1. MoTaV2P4 (P-6m2, No. 187): r2SCAN+rVV10 density of states within about 0.4 eV of the Fermi level 0.392 states/eV per atom
2. AlB2As3 (Cmc2_1, No. 36), at 16 GPa: LDA density of states within about 0.4 eV of the Fermi level 0.053 states/eV per atom
3. W3Nb2Ta (P1, No. 1): PBEsol density of states within about 0.4 eV of the Fermi level 0.677 states/eV per atom, energy relative to the Amm2 order -3.191 meV/atom
4. GeC (Pm, No. 6): rSCAN density of states within about 0.4 eV of the Fermi level 0.196 states/eV per atom
5. W2VTiN2 (C222_1, No. 20): r2SCAN density of states within about 0.4 eV of the Fermi level 0.408 states/eV per atom
6. Al4Cu3Ti7 (P4mm, No. 99), -3% biaxial strain in the (001) plane: PBE density of states within about 0.4 eV of the Fermi level 0.956 states/eV per atom, energy relative to the unstrained cell 13.53 meV/atom, mean in-plane stress, positive in tension -4.822 GPa
7. Sn2Cu7Ag2Sb (P3m1, No. 156): r2SCAN+D3(BJ) density of states within about 0.4 eV of the Fermi level 0.223 states/eV per atom
8. AlW2Ti2C3 (P3m1, No. 156), +1% biaxial strain in the (0001) plane: SCAN density of states within about 0.4 eV of the Fermi level 0.279 states/eV per atom